DFT results

* HfZrO4 (hafnium zirconate) [Pc], Y replacing Hf, polar orthorhombic phase, Hf and Zr in alternate (001) planes, charge +1, spin 1, about C1 symmetry, nucleus: O with 2 Hf at 2.14 to 2.20 Å, 1 Zr at 2.32 Å and 1 O at 2.36 Å, with the most spin: r2SCAN on HSE06 geometries (remark: a lower, rearranged state exists; the defect's images may have set the spin's place) quadrupole coupling eQVzz/h of ¹⁷O -8.37 MHz, net spin on the atom (in its Voronoi cell) 0.569 electrons
* sapphire (aluminium oxide), complex of Zn replacing Al and a missing Al atom, charge -1, spin 3/2, about C1 symmetry, nucleus: O with 2 Al at 1.85 to 1.91 Å and 1 Zn at 2.14 Å, 3.12 Å from the atom with the most spin: r2SCAN on HSE06 geometries (remark: the ground state is unsure) quadrupole coupling eQVzz/h of ¹⁷O -11.8 MHz, net spin on the atom (in its Voronoi cell) 0.682 electrons